First-principles data

| Formula | Symmetry | Theory | Effective mass of electrons [m_e] |
|---|---|---|---|
| BaMgTe2 | No. 62 | r²SCAN | 0.49 |